Simulation summary

Compound	System	Theory	Remark	Result
α-cristobalite SiO2(101) with 4.9 single silanols per nm²	band of the Hf-O stretch of OH bonded to Hf (one mode per cell) at the reacting site after the step Hf-O-H* + ZnEt2 → Hf-O-ZnEt* + C2H6 (earlier: HfCl4 binds at O-H and loses Cl as HCl, then H2O replaces the grafted group's Cl with OH, releasing HCl (three times)), 1.6 nm² cell	r2SCAN+rVV10	the product may have lower forms; less sure, as it couples to atoms that were held	participation of the named motion in the band 50 %
CH₃CH₂OH* → CH₂CH₂OH* + H* on ethylbenzene-precovered Mo(110) (1.7 molecules/nm²)	1.75 nm² cell, PhEt: ethylbenzene	rev-vdW-DF2	this method missed its lab check on clean surfaces' barriers; the search may have missed a lower arrangement of the layer; the clean surface's cell may differ in width	transition-state destabilization relative to the clean surface, both energies referenced to the gas (positive = less stable) 0.26 eV
NHNH* on Rh(100)	-	optB88-vdW//rev-vdW-DF2	the same calculation in rev-vdW-DF2 missed its lab check on binding energies	harmonic Gibbs free energy of adsorption at 10 Pa and 200 °C -1.68 eV; harmonic Gibbs free energy of adsorption at 10 Pa and 300 °C -1.41 eV; harmonic Gibbs free energy of adsorption at 10 Pa and 400 °C -1.14 eV
reactant-side complex in the gas-phase protolytic ligand exchange InF₃ + (CH₃)₃CNH₂ → In((CH₃)₃CNH)F₂ + HF	singlet	ωB97X-D3(BJ)	-	entropy minus the summed entropies of the isolated reactants, all at 1 bar and 298 K -159.6 J/(mol K); total Hirshfeld charge of the reactant 1 fragment -0.37 e